We ran MACE-MPA-0 (machine-learned potential) on SrAs2Se3S [P1] and found that its arithmetic mean of the Voigt and Reuss shear moduli is 8.31 GPa, its Young's modulus (Voigt–Reuss–Hill average) is 21.62 GPa, its highest Γ-point phonon frequency of the simulation cell is 335.0 cm⁻¹, its mixing enthalpy with respect to P1 SrAs2S4 and P1 SrAs2Se4 is -5.805 meV/atom, its VRH Poisson's ratio is 0.300 and its isotropic aggregate V_P is 2.687 km/s.
When FeCo7 [P-6m2] is calculated with EAM (force field), the arithmetic mean of the Voigt and Reuss shear moduli is 59.88 GPa, the Young's modulus (Voigt–Reuss–Hill average) is 161.7 GPa, the elastic stiffness constant C11 is 249.1 GPa, the elastic stiffness constant C12 is 160.5 GPa, the elastic stiffness constant C13 is 113.7 GPa and the elastic stiffness constant C33 is 347.8 GPa.